ZnSnP2 in P-4m2 by r2SCAN+SOC (remark: without LO-TO splitting) => highest Γ-point phonon frequency 336 cm^-1
Mo3Mn3IrPt in Pm by PET-OMat-S (machine-learned potential) (remark: without LO-TO splitting) => highest Γ-point phonon frequency 261 cm^-1
TiBiSc2O6 in R3 by CHGNet 0.3.0 (machine-learned potential) (remark: without LO-TO splitting) => highest Γ-point phonon frequency 503 cm^-1
Ru3PtNi3Ge4 in P3m1 by MACE-MPA-0 (machine-learned potential) (remark: without LO-TO splitting) => highest Γ-point phonon frequency 272 cm^-1
GeBi4Te7 in P-3m1, -0.75% uniaxial strain along [1-100] by GFN1-xTB (tight binding) (remark: without LO-TO splitting) => highest Γ-point phonon frequency 195 cm^-1
GaAlSb2 in R3m by DFT-LDA (remark: without LO-TO splitting) => highest Γ-point phonon frequency 325 cm^-1
HgZnS2 in P3m1, +1.6% uniaxial strain along [0001], other dimensions held by PW91 (remark: without LO-TO splitting) => highest Γ-point phonon frequency 322 cm^-1
BiSBr, 2D sheet by DFT (PBE) (remark: without LO-TO splitting) => highest Γ-point phonon frequency 237 cm^-1